Within r2SCAN meta-GGA, the Ta impurity in a Σ7 [-111](321) symmetric tilt boundary of BCC Mo (replacing Mo, 1.08 solute atoms per nm²) is found to have a shortest Ta-Mo distance of 2.75 Å, a Bader charge of the Ta solute of 0.67 e and an expansion normal to the boundary, relative to the clean one of 0.00 Å.